According to DFT (PBEsol), AgCd2GaTe4 (space group #121) has a second-order elastic constant C13 of 38.62 GPa, a second-order elastic constant C33 of 57.44 GPa, a second-order elastic constant C44 of 21.65 GPa, a Poisson's ratio (Voigt–Reuss–Hill average) of 0.343, a longitudinal wave velocity of the polycrystalline aggregate of 3.340 km s⁻¹ and an aggregate shear-wave velocity VS of 1.633 km s⁻¹. According to HSEsol, Ca4Rh2NiPdZn2 (space group Cm) has a mean atomic volume of 19.7 A^3/atom. According to DFT (LDA), RuTi2 (space group #164) (remark: doubtful: it includes the strain energy of another functional's geometry) has a formation enthalpy of -0.44 eV/atom. According to OFR2, AlGaIn2S4 (space group #8) has an electron effective mass m* of 0.28 m_e. At the PET-OMat-S (machine-learned potential) level, CrNiSe2 (space group P-31m) (on the lattice of TiCrSe2) (remark: doubtful: it relaxed to a cell whose proportions differ from the given one's by over 8%) shows a minimum optical phonon frequency ω_min at the Γ point (imaginary modes negative) of 53.63 1/cm. According to Stillinger-Weber (force field), HgS3SeZn3 (space group #160) has a mean atomic volume of 21.8 A^3/atom. At the hybrid DFT (HSE06) level, SnSi3 (space group Imm2) (+1.6% uniaxial strain along [001], other dimensions held) (remark: without LO-TO splitting) shows a highest phonon wavenumber at q = 0 (without LO–TO splitting) of 472 1/cm. According to hybrid DFT (HSE06), F2Li2SSeSr2 (space group #99) has a calculated smallest direct gap of 4.317 eV.